Calculated properties

Crystal & Space group & System & Theory & Calculated E_gap [eV] \\
\hline
BeZn4SeTe4 & Imm2 & +1% biaxial strain in the (100) plane & HSE & 2.28 \\
PtNi3Ge2 & P4mm, no. 99 & - & TM & 0.00 \\